orthorhombic NbO₆RbTe [Ima2, no. 46] was studied in r²SCAN, where its energy above the convex hull of competing phases equals -97 meV atom⁻¹.
Within r²SCAN, monoclinic BCLa₂ [C2/m, no. 12] is found to have an energy above the convex hull of competing phases of 24 meV atom⁻¹ and a D(E_F) of 0.60 per eV per atom.
triclinic Ba₁₁Bi₈O₃₆PbW₄ [P1, no. 1] was studied in r²SCAN (remark: with spin-orbit coupling), where its energy above the convex hull of competing phases equals 46 meV atom⁻¹.
Within r²SCAN+rVV10, monoclinic Ag₂BeS₂Se₂Si [Pc, no. 7] is found to have an energy above the convex hull of competing phases of 50 meV atom⁻¹.